First-principles data

crystal & theory & remark & d_min(Ta-H), central atom to ligand [Å] & largest Ta-H separation between central Ta and a ligand H [Å] & IAO net atomic charge on the central tantalum atom [e] & q_Bader(Ta), central atom [e] \\
\hline
gaseous TaH3 & PBE0-D3(BJ) & spin-orbit coupling is treated only roughly & 1.768 & 1.788 & 0.91 & 1.52 \\